HSE06@PBE gives a 2D sheet of PtHfS$_2$Se$_2$ [Pm] (number of layers: 2) a theoretical minimum direct band gap of 1.216 eV.
PBEsol predicts that GaAgSeTe(11-20) surface [P3m1] (slab thickness = 3.8 Å) has a theoretical minimum direct band gap of 1.734 eV.
r2SCAN+rVV10 gives the (010) surface of GeZrO4 [Cmmm] (6.7 Å film) a theoretical minimum direct band gap of 2.342 eV.
PBEsol predicts that greenockite (cadmium sulphide) has a theoretical minimum direct band gap of 1.050 eV. In the lab, CdS (P63mc) shows a band gap of 2.4 eV (bulk).